DFT results

crystal & method & remark & intrinsic activation energy of the surface step, from the adsorbed reactant [eV] & transition-state level on the energy profile, with the gas-phase reactant as zero [eV] \\
\hline
splitting of CH₃NH₂* into co-products CH₃* and NH₂* on the (321) face of molybdenum & optB88-vdW//rev-vdW-DF2 & the same calculation in rev-vdW-DF2 missed its lab check & 1.18 & -0.21 \\